DFT-PBEsol predicts that a neutral Zn-on-In antisite in Mg5Zn2In (Fmmm) (32-atom cell) has a density of states within about 0.4 eV of the Fermi energy of 0.381 states/eV per atom.
DFT-r2SCAN gives UAgCu4 (F-43m) (remark: not the ground state; doubtful: the cell isn't fully relaxed) a density of states within about 0.4 eV of the Fermi energy of 0.701 states/eV per atom, a spin polarization around the Fermi energy of 36.54 % and a maximum local spin moment of 2.196 μ_B.
HSE03 gives a neutral vacant platinum site in Pt3Pd5 (R-3m) (32-atom simulation cell) a density of states within about 0.4 eV of the Fermi energy of 1.256 states/eV per atom.
DFT-PBEsol predicts that a neutral vacant gold site in AuNiSb (F-43m) (24-atom simulation cell) has a density of states within about 0.4 eV of the Fermi energy of 0.588 states/eV per atom.
DFT-PBEsol predicts that a neutral N interstitial in Ti2NbCo2Al3 (Pmm2) (32-atom cell) has a density of states within about 0.4 eV of the Fermi energy of 0.872 states/eV per atom, a spin polarization around the Fermi energy of 5.93 %, a total magnetization of the cell of 4.588 μ_B and a maximum local spin moment of 0.638 μ_B.
DFT (LDA) predicts that Rh3Ni (Fmmm) has a density of states within about 0.4 eV of the Fermi energy of 1.582 states/eV per atom and a maximum local spin moment of 0.000 μ_B.
DFT-HSE06 gives O substituting for N (site 4 of 7) in Hf4Zr2TiN7 (R3m) (14.3% O) a density of states within about 0.4 eV of the Fermi energy of 0.292 states/eV per atom.
optB88-vdW gives a neutral vacant gold site (site 3 of 5) in Ca4Au5Si3 (Cm) (36-atom simulation cell) (remark: doubtful: the average over energy may be far from the value at the Fermi level itself, and can even change the other way) a density of states within about 0.4 eV of the Fermi energy of 0.343 states/eV per atom.